Crystal & Case & Theory & Remark & Trace of the relaxation volume tensor for q = +1, E$_F$ at the VBM [Å³] & Relaxation volume ΔV$_{rel}$ of the +1 charge state, Fermi energy at the conduction band edge [Å³] & Rate of change of the formation energy with equibiaxial tensile strain in (001), charge +1, Fermi level at the top of the valence band [meV/%] & ∂E$_{form}$/∂ε for [100] uniaxial loading with free lateral relaxation, tensile strain positive, charge +1, Fermi energy at the VBM [meV/%] \\
\hline
4H-silicon carbide & (Al$_{Si}$–O$_{C}$) defect complex, ground-state structure at each charge state q & hybrid DFT (HSE06) & not checked against measurements & 1.1 & 1.4 & -73 & -29 \\